## beta-Ga2O3 (C2/m), interstitial Al, charge +3, no free-carrier scattering, 1e20 defects/cm³, averaged over directions
HSE06 (partly with r2SCAN force constants) + T-matrix and Boltzmann transport results
remark: the same calculation in r2SCAN missed its lab check on dopants that give free carriers; the defect's scattering is probably a little low
lattice thermal conductivity at 300 K with a boundary scattering length of 20 nm: 4.20 W m-1 K-1
lattice thermal conductivity at 300 K with a boundary scattering length of 100 nm: 6.05 W m-1 K-1
lattice thermal conductivity at 300 K with a boundary scattering length of 1000 nm: 8.89 W m-1 K-1